Calculated properties

crystal & symmetry & system & method & result \\
\hline
ZrGdO₄ & P-1, No. 2 & - & r2SCAN meta-GGA & E$_{form}$ -3.38 eV atom⁻¹ \\
cubic FrRb$_2$As & No. 225 & - & r2SCAN meta-GGA & crystallographic density D$_x$ 4.80 g/cm^3; E$_{hull}$ (compound itself excluded from the hull) 23 meV per atom \\
monoclinic GeSbAsSe$_5$ & No. 12 & - & r2SCAN+rVV10 & net spin moment 0.00 μB per atom \\
rhombohedral BaCaZr$_2$O$_6$ & No. 146 & - & r2SCAN meta-GGA & compression modulus 149 GPa \\
hexagonal Mn$_3$CoAl$_{10}$ & No. 194 & - & r2SCAN meta-GGA & net spin moment 0.00 μB per atom \\
orthorhombic CuZr$_2$N$_3$ & No. 62 & no spin & r2SCAN meta-GGA & volume 12.0 Å^3/atom \\
monoclinic LuZrO$_3$F & No. 4 & - & r2SCAN meta-GGA & computed bandgap energy 4.65 eV \\
FeGaAlRhO6 & P3m1 & - & HSE06 hybrid DFT & computed minimum direct energy gap 2.13 eV; crystallographic density D$_x$ 5.78 g/cm^3; E$_{hull}$ (compound itself excluded from the hull) 75 meV per atom \\
monoclinic NbVTe$_2$ & No. 13 & - & r2SCAN+rVV10 & compression modulus 72 GPa \\
orthorhombic Zr$_2$CoN & No. 63 & - & r2SCAN meta-GGA & modulus of rigidity (G) 45 GPa; elastic modulus 124 GPa \\
FeCr2O4 & I41/amd & - & a test of r2SCAN+U's magnetic order (no splitting calculated) & HSE06-calculated average altermagnetic (AM) splitting of opposite-spin bands 0.000 eV \\
orthorhombic La$_2$MgZrSe$_6$ & No. 58 & no spin & r2SCAN meta-GGA & computed minimum direct energy gap 0.32 eV \\
CdBeSe2 & I-42d & light: 450, lifetime: 1, gap: HSE06, bands: semilocal & AMSET (on r2SCAN's bands) & μ$_n$ in the cell 217.7 cm2/V·s; hole mobility μ$_p$ in the solar cell 33.5 cm2/V·s \\
cubic KO$_{6}$OsSrTi & #216 & - & r2SCAN+U & net spin moment 0.00 μB per atom \\
orthorhombic Mn$_2$Co$_5$Sb & No. 38 & - & r2SCAN meta-GGA & volume 12.6 Å^3/atom \\
rhombohedral Mg$_3$VO$_4$ & No. 166 & - & r2SCAN meta-GGA & E$_{form}$ -2.79 eV atom⁻¹ \\